Calculations on KPr3C2Te3 (C2221) with r2SCAN+rVV10 yield a ΔE_f of -1.14 eV atom⁻¹. Calculations on (H₂S)(As₄S₄) (No. 2) (no spin) with r2SCAN+rVV10 yield a theoretical density of 3.12 g/cm3 and an atomisation energy per atom of 3.09 eV atom⁻¹. With r2SCAN+rVV10, we obtain for RuPt₂Sb₂As₂Te₂ (No. 61) a ΔE_f of -0.46 eV atom⁻¹. Calculations on the (10-17) surface plane of Cr₃VO₆ (No. 148) with r2SCAN+U yield a surface energy γ of 1.82 J/m². With r²SCAN, we obtain for Zr₈Sn₁₅TcO₄₇F (No. 1) (remark: the magnetic order is undecided) a total magnetic moment per atom of 0.03 Bohr magnetons per atom. With RPBE, we obtain for the (211) surface plane of Fe₂MnSi (No. 131) (remark: on (211), next to Fe and Mn) an activation barrier E_a for dissociating gaseous N₂ on the surface, calculated with the RPBE functional of 0.48 eV, a RPBE activation energy for N₂* dissociation of 0.97 eV, an E_TS for N₂ dissociation in RPBE of 0.48 eV and a final-state energy E_FS for N₂ dissociation (adjacent fragments, RPBE) of -0.96 eV. Calculations on sodium lanthanum titanate (NaLaTi₂O₆) (No. 63) with DD-RSH-CAM with spin-orbit coupling yield a calculated bandgap of 4.46 eV. With r²SCAN, we obtain for the (10-1) surface plane of Ba₄WO₇ (No. 14) a surface energy γ of 0.71 J/m². Calculations on CsCoGaRuO6 (C2221) with r2SCAN+rVV10 yield a volume of 15.6 Å³ per atom. Calculations on HfCo₂Si₂ (No. 57) with r²SCAN yield a ΔE_f of -0.60 eV atom⁻¹. Calculations on Ca2P2O7 (C2/c) with r2SCAN+rVV10 yield a ΔE_f of -3.03 eV atom⁻¹. Experimentally, Ca2P2O7 (β, P41) has a formation enthalpy of -798 kcal/mol (298 K). With a hydrogen-like model (on r2SCAN+rVV10's band mass), we obtain for a Ge-for-In substitution (Ge(In)) in MgInSnAs₃ (No. 44) (remark: a hydrogen-like estimate) a depth of the Ge donor level below the CBM of 0.01 eV and a deepest defect transition level, from the nearer of the VBM and CBM of 0.01 eV. Calculations on TlIn₃P₄ (No. 121) with r2SCAN+rVV10 yield a ΔE_f of -0.22 eV atom⁻¹. Calculations on the (121) surface plane of DyScS₃ (No. 62) with r2SCAN+rVV10 yield a surface energy γ of 0.91 J/m². With r²SCAN, we obtain for Sn₄Se₃S₅ (No. 160) a ΔE_f of -0.46 eV atom⁻¹. Calculations on ZnBe₃Se₄ (No. 38) with HSE yield a valence-band N_v*K* at the HSE06 level of 1.2, a smallest principal hole effective mass (HSE06) of 0.26 m0, a HSE06-calculated hole mass m_h along the highest-mass direction of 1.49 m0, a HSE06 minimum direct VB1–VB2 splitting near the VBM of 0.07 eV, an assured hole Fermi surface complexity factor (HSE06) of 1.2 and an assured m*_DOS,h (HSE06) of 0.56 m0.